Calculated properties

With rev-vdW-DF2//r2SCAN+rVV10, we obtain for the reaction H2Se(g) → SeH* + H* (dissociative adsorption) at the two atoms of one dimer (bare Si and bare Si) on otherwise H-terminated Si(001)-(2×1) (in-plane supercell area 2.36 nm²) (remark: not checked against measurements) an adsorption energy before reaction (negative if bound) of -0.75 eV and a reaction energy (from the separated reactants to the product) of -2.65 eV. With r2SCAN+rVV10, we obtain for the reaction SiH2Cl2(g) → SiHCl2* + H* (dissociative adsorption) at the two atoms of one dimer (bare Si and bare Si) on clean Si0.5Ge0.5(001)-(2×1) strained to Si (−2.0%) (in-plane supercell area 2.36 nm²) (remark: not checked against measurements; one random arrangement of the alloy) an adsorption energy before reaction (negative if bound) of -0.47 eV and a reaction energy (from the separated reactants to the product) of -2.32 eV. Calculations on the reaction O-H* + RuCpEt(CO)2 → O-Ru(C5H5)(CO)2* + C2H6 (first ligand exchange) on low-cristobalite SiO2(101) with 4.9 single silanol groups per square nanometre (in-plane supercell area 1.63 nm²) with r2SCAN+rVV10 (remark: not checked against measurements) yield an adsorption energy before reaction (negative if bound) of -0.73 eV, a reaction energy (from the separated reactants to the separated products) of -0.67 eV, a reaction energy (from the separated reactants to the separated products, at the best site found) of -0.78 eV, a reaction energy (from the separated reactants to the adsorbed products, before desorption) of -0.89 eV and a desorption energy of the gaseous product of 0.22 eV. With rev-vdW-DF2//r2SCAN+rVV10, we obtain for the etch step (*Ge)2(*GeH)GeF + HCl(g) → (*Ge)(*GeH)GeClF + *GeH (HCl breaking the Ge-Ge back bond) on Ge(100)-(2×1), with one H on each dimer atom (1.28 nm² cell) (remark: not checked against measurements) an adsorption energy before reaction (negative if bound) of -0.40 eV and a reaction energy (from the separated reactants to the product) of -0.11 eV. With HSE06-D3(BJ)//r2SCAN+rVV10, we obtain for the etch step *HfF2 + *O + HF(g) → *HfF2-F + *O-H (HF splitting its H-F bond; once the site has reacted with 2 HF) on m-HfO2(-111), clean surface (1.31 nm² slab cell) (remark: not checked against measurements) an adsorption energy before reaction (negative if bound) of -1.18 eV. Calculations on the reaction NH3(g) + H* → NH2* + H2(g) (exchange with a surface group; the two bonds swap partners) at a surface Si atom at a step's edge on hydrogen-terminated 4H-SiC (000-1) with bilayer-height steps (in-plane supercell area 2.62 nm²) with ωB97M-V//r2SCAN+rVV10 with a CCSD(T) cluster correction (remark: not checked against measurements) yield an adsorption energy before reaction (negative if bound) of -0.24 eV, a reaction energy (from the separated reactants to the separated products) of -0.37 eV, a reaction energy (from the separated reactants to the adsorbed products, before desorption) of -0.44 eV and a desorption energy of the gaseous product of 0.07 eV.